Formula & Symmetry & System & Theory & Remark & Maximum stable charge state [e] & Minimum stable charge state [e] \\
\hline
ordered In$_{0.25}$Al$_{0.75}$As & P-43m, no. 215 & Si-on-As substitution, chemically ordered alloy & DD-RSH-CAM & a further charge may be stable; this method missed its lab check & 0.00 & -1 \\
ordered Hf$_{0.5}$Zr$_{0.5}$O$_2$ & Cmmm, no. 65 & K-on-Hf substitution & DD-RSH-CAM & a further charge may be stable & 1 & -3 \\